Computed values

With r2SCAN, we obtain for the (10-10) face of Au3Rh2Y3 (space group No. 189) (slab thickness = 6.2 Å) a surface energy of 1.58 J/m².
With r2SCAN+D3(BJ)-ATM, we obtain for silicon substituting for aluminum (Si_Al) (next to 2 As and 2 P) in Al4Ga3P2As5 (space group No. 119) (1 out of 8) a substitution energy of 2.09 eV.
With r2SCAN+SOC, we obtain for lead substituting for tantalum (Pb_Ta) (next to 4 Mo and 4 W) in MoW3Ta4 (space group No. 47) (1 out of 16) a density of states within about 0.4 eV of the Fermi level of 0.720 states/eV per atom.
Calculations on AuNi (space group No. 129) with HSE06 yield a net magnetic moment of 0.37 μB per atom.
Calculations on the (11-20) surface of HfTiAsP (space group P-3m1) (5.4 Å film) with rev-vdW-DF2 yield a work function of 4.34 eV.
With HSE06, we obtain for neutral lithium in an interstitial position (Li_i) in K6O2ClBr (space group No. 65) (30-atom host supercell, chemical potentials taken from the elemental phases) (remark: doubtful: it includes the strain energy of another functional's geometry) a formation energy of 0.78 eV.
Calculations on Ni2HfGe2 (space group I4/mmm) with r2SCAN+rVV10 yield a volume of 14.3 Å³ per atom.
Calculations on iodine substituting for tellurium (I_Te) (site 1 of 5) in Hg5CdSeTe5 (space group No. 1) (1 out of 10) with optB88-vdW yield a substitution energy of -0.34 eV.
With r2SCAN, we obtain for Cd4Se3S (space group No. 215) a volume of 28.1 Å³ per atom.
With EAM (force field), we obtain for TiNi2Al5 (space group I4/mmm) (remark: doubtful: it relaxed to a cell whose proportions differ from the given one's by over 8%) a volume of 15.6 Å³ per atom.
With MACE-MPA-0 (machine-learned potential), we obtain for Al12NiCo3Ta8 (space group No. 166) a volume of 14.8 Å³ per atom.
With PBEsol, we obtain for the (110) face of ZnNiCoGe (space group No. 216) (slab thickness = 8.1 Å) a surface energy of 1.28 J/m².
Calculations on Ag2HPS4 (space group No. 1) with HSE12s yield a computed band gap of 3.09 eV.
Calculations on the (100) surface of MoRu (space group C2) (14.0 Å film) with vdW-DF-cx yield a density of states within about 0.2 eV of the Fermi level of 1.061 states/eV per atom.
With r2SCAN, we obtain for Sr4SbTe2Cl (space group No. 139) a volume of 36.5 Å³ per atom.
With r2SCAN, we obtain for a neutral Nb vacancy in YNbAsO (space group P4/nmm) (32-atom cell) a density of states within about 0.4 eV of the Fermi level of 0.301 states/eV per atom.
With HSEsol, we obtain for Sc4P2SeS (space group C2/c) a density of states within about 0.4 eV of the Fermi level of 0.295 states/eV per atom.
With r2SCAN, we obtain for In2Rh3Y3 (space group No. 193) a lattice constant a of 8.158 Å and a lattice constant c of 5.883 Å.
With PBEsol, we obtain for CdHg5Se2Te4 (space group Cm) a lattice constant a of 14.96 Å, a lattice constant b of 4.518 Å and a lattice constant c of 12.74 Å.
Calculations on a neutral Ta vacancy in Sr3Ta2TiO9 (space group P-3m1) (30-atom cell) with PBEsol+U yield a density of states within about 0.4 eV of the Fermi level of 0.421 states/eV per atom.
Calculations on the (11-20) face of NiPtCoFe (space group No. 160) (slab thickness = 7.8 Å) with PBEsol yield a surface energy of 2.32 J/m².
Calculations on neutral lithium in an interstitial position (Li_i) in MnTlSbI6 (space group No. 149) (supercell size: 27 atoms) with PBEsol yield a net spin moment of the cell of 14 μB and a largest spin moment on one atom of 4.388 μB.
Calculations on MoCs2OCl5 (space group No. 107) with LDA yield a largest spin moment on one atom of 0.791 μB.
Calculations on a neutral Se-on-Pb antisite in MgPbSSe (space group P-6m2) (32-atom cell) with GW (G0W0 from PBE) yield a computed widest gap near the Fermi level of 1.151 eV and a computed gap between filled and empty levels of 1.151 eV.